First-principles data

formula, symmetry, system, functional, remark, result
clean β-Si₃N₄(0001) surface, -, "surface Si atom (bonded to 3 N, and to Cl of the adsorbate; 0.3 Å below the adsorbate-free surface's top heavy atom) beside the adsorbed product of the step SiCl3* → SiCl2* + Cl* (earlier: Si2Cl6 dissociates at its bond to SiCl3; SiCl3 = trichlorosilyl), θ = 0.67 nm⁻²", r2SCAN+rVV10, "the surface is metastable, as it has a lower form; the product may have lower forms", length of the shortest silicon–nitrogen bond 1.60 Å; longest Si–N bond length 1.79 Å; surface–adsorbate Si–Cl bond length 2.17 Å
clean Ir(111) single-crystal surface, -, "ordered monolayer of the amine C10H6F17N (R-NH2 → RNH2*, R = 1H,1H,2H,2H-perfluorodecyl), packing density 2.24 molecules/nm², 1 per supercell", rev-vdW-DF2, this kind of calculation missed its lab check; such changes were mostly too negative, work function change upon coating -1.37 eV
monoclinic zirconium oxide, #14, "Cl–H complex (Cl(O)–Hᵢ), charge -1, spin 1/2, on the O site with 3 Zr at a mean 2.09 Å, about C1 symmetry, nucleus: Zr with 6 O at 2.04 to 2.38 Å, 1 H at 2.11 Å and 1 Cl at 2.73 Å, 3.56 Å from the atom with the most spin", HSE06, "hardly checked against measurements for such a metal; much of the isotropic part may be the PAW potential's error; the isotropic part is numerically unsure by about 3 MHz; the orbital term is left out, and may be large; the isotropic part lacks core polarization", isotropic component of the ⁹¹Zr hyperfine tensor 4.48 MHz
ZnO (zinc(II) oxide), -, "Cu–S complex (Cu(Zn)–S(O)), charge +2, spin 1/2, about C1 symmetry, nucleus: S with 1 O at 1.65 Å, 1 Cu at 2.18 Å and 2 Zn at 2.38 to 2.41 Å, part of the defect, 2.18 Å from the atom with the most spin", DD-PBE0 on HSE06 geometries, the isotropic part lacks core polarization, isotropic hyperfine parameter a for ³³S 41.5 MHz; dipolar part T of the ³³S hyperfine tensor (A∥ = A_iso + 2T) 22.9 MHz
the gas-phase abstraction Sn(N(CH3)2)4 + CH3 → Sn(CH3NCH2)(N(CH3)2)3 + CH4, -, -, PW6B95-D3(BJ)//ωB97X-D3(BJ), the same calculation in ωB97M-V missed its lab check on activation energies, enthalpy barrier at 298 K with respect to the free reactants on the doublet potential energy surface 17.3 kJ/mol
amorphous In-Ga-Zn oxide (In:Ga:Zn = 1:3:6), -, "Zn atom (bonded to 4 O; 3.45 Å from the defect) at an O vacancy holding one H (charge -1; as H on metal; the missing O was bonded to 2 Ga and 1 Zn; nearest metals Ga at 1.7 Å, Zn at 1.9 Å, Ga at 2.5 Å, Zn at 3.2 Å and Ga at 3.3 Å)", r2SCAN, "not checked against measurements; a learned potential made the glass; it may ionize in a larger cell; metals trap two of the electrons, and in HSE06 such forms are almost never as stable as charge +1; without the cell's charged background, about 0.2 eV higher per unit of positive charge; with the core hole its sign may differ", "Zn 1s binding energy shift in the initial-state approximation, relative to the Zn mean in the pristine film -0.34 eV; defect-induced initial-state shift in the Zn 1s binding energy of the same atom -0.05 eV"
orthorhombic TiSi₂ (titanium disilicide), #63, "vacancy-mediated migration of Y, replacing titanium, paired with a titanium vacancy, with a < c < b", r2SCAN, -, Bader charge on Y in the most stable configuration 1.35 e; magnetic moment of Y in the lowest-energy state 0 μB; defect relaxation volume in the ground state 9.7 Å3; minimum Y-Si distance in the ground state 2.67 Å; minimum Y-Ti distance in the ground state 3.32 Å
the aqueous cleavage of the Si-O bond of Si(OSiH3)(OH)2-OSiH3 (a cluster model of SiO2) by water, -, "2 further explicit waters, in pure water, associative path", ωB97M-V/SMD//B3LYP-D4, this method missed its lab check, "electronic energy of the pre-reaction complex with respect to the separated reactants -42.1 kJ/mol; electronic energy of the Si–O bond-forming first transition state with respect to the separated reactants -9.1 kJ/mol; electronic energy of the first intermediate (adduct) relative to the separated reactants -11.5 kJ/mol; electronic energy ΔE of the second TS (transfer of H) measured from the separated reactants 22.9 kJ/mol; electronic energy ΔE of intermediate 2 (adduct) referenced to the free reactants 17.8 kJ/mol; electronic energy of the third transition state relative to the separated reactants, Si-O breaks and 2 H transfers 21.9 kJ/mol"
"In-Ga-Zn oxide (amorphous, 3:1:2 metal atomic ratio)", -, "O atom (bonded to 1 In, 1 Ga and 1 Zn; 3.88 Å from the defect) at an O vacancy (charge +2; the missing O was bonded to 3 In; nearest metals In at 2.5 Å, In at 2.6 Å, In at 3.0 Å, Zn at 3.2 Å and Zn at 3.4 Å)", HSE06 on r2SCAN geometries, such values missed their lab check; a learned potential made the glass, electric quadrupole coupling constant C_Q of the O-17 nucleus 3.91 MHz
alpha-quartz silicon dioxide, -, "S–vacancy complex (S(O)–V(Si)), charge +1, spin 1/2, about C1 symmetry, nucleus: Si with 4 O at 1.59 to 1.64 Å, 2.99 Å from the atom with the most spin", r2SCAN on HSE06 geometries, this charge is never the stable one, N↑ − N↓ in the atom's Voronoi cell 0.006 electrons
Nb_6 on hydroxylated α-Al₂O₃(0001) (15.3 bridging OH nm⁻²), -, "most favorable adsorption geometry found, cluster unreacted with the surface", PBEsol, the same calculation in r2SCAN+rVV10 missed its lab check; may include a change of the surface itself; rests on an intact structure that is metastable against reacting with the surface, energy per atom to break the cluster up completely into isolated adatoms on the surface 3.68 eV; detachment energy of one atom to an isolated adatom 4.61 eV; energy per metal atom referenced to the bulk phase of the metal 2.57 eV; energy cost of dividing into two surface-bound clusters with 4 and 2 atoms 5.29 eV; energy cost of dividing into two surface-bound clusters with 3 and 3 atoms 6.03 eV
melt-quenched amorphous InGaZnO₄ (quench rate 3 K/ps), -, "O atom (bonded to 1 Ga and 3 Zn; 2.91 Å from the defect) at an O vacancy holding one H (charge -1; as H on metal; the missing O was bonded to 2 Ga and 2 Zn; nearest metals Ga at 1.6 Å, Zn at 1.7 Å, Zn at 2.0 Å, Ga at 2.5 Å and Zn at 3.4 Å)", HSE06 on r2SCAN geometries, "such values missed their lab check; a learned potential made the glass; it may ionize in a larger cell; metals trap two of the electrons, and in HSE06 such forms are almost never as stable as charge +1", electric quadrupole coupling constant C_Q of the O-17 nucleus -3.85 MHz
GaN (gallium(III) nitride), -, "Li–Zn complex (Li(Ga)–Zn(Ga)), net magnetization 2 μB (q = -1), 1 μB (q = -2)", DD-r2SCAN, the pair isn't bound at some charges; such values missed their lab check, "ħΩ (charge -1, -1/-2 configuration coordinate) 36 meV; E(q = -2, R_eq of q = -1) − E(q = -2, R_eq of q = -2) 0.80 eV; HR factor, q = -2, starting at the q = -1 geometry 17; ħΩ (charge -2, -1/-2 configuration coordinate) 43 meV; PL band width W(0 K) for electron capture by the -1 state 0.46 eV"
"Si0.5Ge0.5(100)-(2×1), with one H on each dimer atom", -, "etch step (*Si)GeF3 + HF(g) + H2O(g) → *SiH + GeF4(g) + H2O(g) (HF breaking the last Ge-Si back bond, with H2O as the proton's relay; once the site has reacted with 2 HF), at the Ge that starts bonded to F at 1.73, F at 1.75, F at 1.75 and Si at 2.39 Å, whose 2.39 Å bond breaks, 1.22 nm² cell", r2SCAN+rVV10, one random arrangement of the alloy, Ge-F distance at the transition state (a bond that the reaction forms) 1.83 Å; O-H distance at the transition state (a bond that the reaction forms) 1.00 Å; Si-H distance at the transition state (a bond that the reaction forms) 1.91 Å; fluorine–hydrogen separation in the transition state for the bond that breaks 1.61 Å; oxygen–hydrogen separation in the transition state for the bond that breaks 1.28 Å; germanium–silicon separation in the transition state for the bond that breaks 2.99 Å
4H-silicon carbide, -, "Al–O complex (Al(Si)–Oᵢ), 4H, q = +1, Cs symmetry", RPBE at r2SCAN's lattice, -, oxygen–carbon bond distance in the defect center 1.339 Å; aluminum–oxygen bond distance in the defect center 1.914 Å
third intermediate in the aqueous cleavage of the Si-O bond of SiF3-OSi(OH)3 (a cluster model of SiO2) by H2O2 (keeping its O-O bond), -, "3 further explicit waters, etchant at 1 mol/L, associative path; at this point: adduct", ωB97M-V/SMD//B3LYP-D4, -, Si-O WBO (bond to leaving group) 0.33; IAO charge on the central Si atom 1.96 e; IAO charge on the leaving O -0.84 e
uncovered (110) face of tungsten, -, "O atom (in C11H10Co2O5; bonded to C, and to 3 W of the surface) of the adsorbed product of the step CCTBA → CO* + C11H10Co2O5* (CCTBA dissociates at its Co-C bond), θ = 0.88 nm⁻²", PBEsol ΔSCF on r2SCAN+rVV10 geometries, not checked against measurements; the product may have lower forms, "ΔE_B(O 1s) + Φ(adsorbate-free surface), relative to gaseous Co2(CO)6(HC≡CtBu), O bonded to C -2.32 eV"
amorphous Ga-Zn oxide (Ga:Zn = 1:2), -, "O atom (of a hydroxyl; neighbours Ga at 1.90 Å (which has 4 O), Ga at 2.24 Å (5 O), Zn at 2.28 Å (4 O); H at 0.979 Å; 0.98 Å from the defect) at interstitial H (charge +1; as a hydroxyl; nearest metals Ga at 2.4 Å, Zn at 2.5 Å, Zn at 2.5 Å, Zn at 2.7 Å and Zn at 2.7 Å)", r2SCAN ΔSCF, "a learned potential made the glass; includes a lasting rearrangement of the glass; without the cell's charged background, about 0.2 eV higher per unit of positive charge", O 1s binding energy relative to the average for oxygen in the defect-free film 1.36 eV
reaction Mo((CH3)3CN)2(N(CH3)2)2(NH3)* → Mo((CH3)3CN)2(N(CH3)2)2(NH2)* + H* on Mo/N-terminated β-Mo2N(001), -, -, RPBE//rev-vdW-DF2, this method puts whole depositions too far uphill; the program warned about an electronic state, reaction energy at infinite separation of the adsorbed species -0.19 eV
"fluorinated monoclinic HfO2(-111), with 18.3 F per nm²", -, "O atom (bonded to C, and to Hf of the surface) of intact adsorbed CoCp(CO)2, coverage 0.76 per nm²", PBEsol ΔSCF on r2SCAN+rVV10 geometries, "its lab check passed, but had no case like this; the surface is metastable, as it has a lower form; a bond of the surface opens", "O 1s binding energy (referenced to the vacuum level of the adsorbate-free surface, calibrated to one measured line) 539.61 eV; ΔE_B(O 1s) relative to the substrate line 1.78 eV"
"diamond(100)-(2×1), with one H on each dimer atom", -, "etch step (*C)2(*CH)CH + HF(g) → (*C)2(*CH)CF + H2(g) (HF replacing H), 1.01 nm² cell", r2SCAN+rVV10, -, change in zero-point energy from the adsorbed reactant to the transition state -0.23 eV; ΔZPE (separated reactants → TS) -0.21 eV; zero-point energy correction to the adsorption energy prior to reaction 0.02 eV; zero-point energy correction to the reaction energy from separated reactants to separated products -0.22 eV
uncoated AlN(101̄0) substrate, -, "ordered monolayer of the sulfonic acid C6H6O3S (R-SO3H → RSO3* + H*, R = phenyl, H* on a surface anion), packing density 2.59 molecules/nm², 2 per supercell", BEEF-vdW on rev-vdW-DF2 geometries, not checked against measurements, grafting energy per molecule from the vapour onto the ungrafted surface (favourable when negative) -4.82 eV
amorphous oxide of In and Zn in the atomic ratio 1:2, -, "O atom (bonded to 2 In and 2 Zn; 3.34 Å from the defect) at an O vacancy (charge 0; the missing O was bonded to 2 In and 1 Zn; nearest metals Zn at 1.6 Å, In at 1.7 Å, In at 1.8 Å, In at 3.3 Å and Zn at 3.6 Å)", r2SCAN, such values missed their lab check; a learned potential made the glass, electric quadrupole coupling constant C_Q of the O-17 nucleus 1.66 MHz; η (EFG) 0.89
"Ge-Si oxidation in Ge(OH)₃-SiH₃ (cluster model for SiGe) by peroxyethanoic acid with added HF, aqueous", -, "3 more explicit waters, c(etchant) = 1 mol/L, etchant preassembled, oxidation in multiple steps", r2SCAN-D4/SMD//B3LYP-D4, this method missed its lab check; ωB97M-V's barriers for Ge and SiGe are far above those from measured etch rates, "ΔG‡(25 °C, largest rise from reactants or any earlier minimum, incl. off-path) 57.2 kJ/mol; log10 of the pseudo-first-order Eyring rate constant per bond in s⁻¹ at 25 °C and 1 mol/L preassociated etchant 2.8"